First-principles data

| Formula | Space group | Method | Result |
|---|---|---|---|
| PdLa₂As | Cmcm, #63 | r²SCAN+rVV10 | interband part of Im ε(ω) at a photon energy of 0.5 eV 27; interband part of Im ε(ω) at a photon energy of 0.75 eV 15; interband part of Im ε(ω) at a photon energy of 1 eV 11; interband part of Im ε(ω) at a photon energy of 1.25 eV 14; interband part of Im ε(ω) at a photon energy of 1.5 eV 15; interband part of Im ε(ω) at a photon energy of 2 eV 10 |
| C₁₂H₁₆N₂O₄S₂ | P2₁, #4 | r²SCAN+rVV10 | minimum oxygen–sulfur bond distance d_min 1.52 Å; minimum carbon–sulfur bond distance d_min 1.68 Å |
| Hf₂K₅F₁₃ | C2/m, #12 | r2SCAN | avg. Bader charge (K) 0.90 e; avg. Bader charge (Hf) 2.91 e; avg. Bader charge (F) -0.80 e |
| Al₇PdLa₂ | P-4m2, #115 | r2SCAN | La 5d PDOS at E_F (states/eV/La atom) 0.54; La 4f PDOS at E_F (states/eV/La atom) 0.081; Pd 4d PDOS at E_F (states/eV/Pd atom) 0.17; Al 3p PDOS at E_F (states/eV/Al atom) 0.21 |